A germanium-on-antimony antisite in tetragonal Ga4GeSb2Te in I-42m (in the growth that favours it most) was studied in r2SCAN+rVV10 with HSE06 band edges, where its formation energy with Fermi level at valence band top (charge 0) equals 0.35 eV and its formation energy with Fermi level at valence band top (charge -1) equals 0.37 eV.